CsCl-type iron rhodium by GGA-PBEsol → net spin moment 2.1 μ_B/atom; vs expt.: saturation moment per atom 1.85 μB (CsCl-type, polycrystal, 52.0 at.% Rh; high-temperature ferromagnetic phase, extrapolated to 0 K, magnetization)
Fe (iron) (Fm-3m), (111) surface, thickness t = 3.9 Å by WC (remark: doubtful) → net spin moment 0.0 μ_B/atom
L12 Ni3Fe (Pm-3m), (111) surface, thickness t = 6.1 Å by vdW-DF-cx → net spin moment 1.3 μ_B/atom
tetrataenite (NiFe), (110) surface, thickness t = 10.5 Å by GGA-PBE → net spin moment 1.7 μ_B/atom
nickel gallium selenide (NiGa2Se4) (I-42m), (101) surface, thickness t = 9.8 Å by GGA-PBE → net spin moment 0.3 μ_B/atom
Co4N (Pm-3m) by GGA-PBE → net spin moment 1.3 μ_B/atom
Ti, (10-10) film, about 14 Å thick, with Nb for the outermost Ti by LDA → net spin moment 0.0 μ_B/atom
Ru2CoNi intermetallic (Pmmm), (110) surface, thickness t = 8.4 Å by r²SCAN → net spin moment 0.6 μ_B/atom